First-principles data

| Compound | Space group | Case | Method | Result |
|---|---|---|---|---|
| Ba3MnNb2O9 | P-3m1 | - | r²SCAN+U | formation energy per atom -3.16 eV per atom |
| antiperovskite InSc3N | - | - | r²SCAN | electrical resistivity at 300 K 22.0 micro-ohm cm |
| Ca4Sb2S | I-42d | - | r²SCAN and r²SCAN+rVV10 | n_o 2.821; refractive index for light polarized along the c axis 2.886 |
| C4H4CuN4O6 | Pmna | - | r²SCAN+rVV10 | root mean square displacement (RMSD) of O along the crystallographic a axis at 298 K 0.236 Å; root-mean-square displacement of oxygen atoms along b at 298 K 0.152 Å; rms vibrational amplitude of oxygen in the c direction at 298 K 0.141 Å; root mean square displacement (RMSD) of N along the crystallographic a axis at 298 K 0.139 Å; root-mean-square displacement of nitrogen atoms along b at 298 K 0.139 Å; rms vibrational amplitude of nitrogen in the c direction at 298 K 0.131 Å |
| SnBe2GeAs4 | I-4 | - | r²SCAN | pressure shift rate of the highest-frequency vibrational mode 13.0 cm-1/GPa; Grüneisen constant of the highest-frequency vibration 1.73; minimum mode Grüneisen parameter for frequencies at or above 50 cm-1 -0.7; elastic bulk modulus 72 GPa |
| PdCoY2O6 | P2_1/c | T = 300 K | r²SCAN+U | frequency below which phonons contribute 50% of κ_L in 100 nm grains 82 1/cm; frequency below which phonons contribute 90% of κ_L in 100 nm grains 245 1/cm |
| InAlS3 | Cmc21 | - | r²SCAN+rVV10 | energy above the ground-state hull 3 meV/atom; cohesion energy 4.14 eV per atom; theoretical density 3.55 g/cm³ |
| La4NS3Cl3 | P6_3mc | - | r²SCAN | optical dielectric constant 5.17; ε_0 − ε_∞ 11.1; refractive index 2.27; birefringence 0.074; normal-incidence reflectivity from ε_∞ 0.152; electronic part of the polarisability (α_el) 37.8 Å³ per formula unit |
| MnCaO2 | Pmmn | T = 300 K | r²SCAN+U | κ_L ∥ a (within one 100 nm grain) 4.0 W/(m·K); phonon thermal conductivity in the b direction inside one 100 nm grain 3.1 W/(m·K); lattice thermal conductivity along the c axis within a single 100 nm grain 2.7 W/(m·K) |
| pekovite (SrSi2B2O8) | - | - | r²SCAN | root mean square displacement (RMSD) of B along the crystallographic a axis at 298 K 0.069 Å; root-mean-square displacement of boron atoms along b at 298 K 0.068 Å; rms vibrational amplitude of boron in the c direction at 298 K 0.068 Å; root mean square displacement (RMSD) of O along the crystallographic a axis at 298 K 0.084 Å; root-mean-square displacement of oxygen atoms along b at 298 K 0.082 Å; rms vibrational amplitude of oxygen in the c direction at 298 K 0.084 Å |
| fluorite-type CoSi2 | Fm-3m | - | r²SCAN | mean CLTE (1000 K) 9.8 ×10⁻⁶ K⁻¹; mean CLTE (1300 K) 10.0 ×10⁻⁶ K⁻¹ |
| La3SbO4Cl4 | Pmm2 | T = 300 K | r²SCAN | cubic-to-harmonic force ratio in percent at classical thermal displacements 15; four-phonon share of heat-carrying phonon scattering in per cent 11; coherence contribution to lattice thermal conductivity in percent 14 |